diamond-cubic Ge in Fd-3m, Bi on Ge's site next to S on Ge's site, at the measured lattice, charge +1, C3v symmetry by RPBE => mean distance from S to 3 Ge neighbours (for the defect's S, 64-site cell, one k-point) 2.415 Å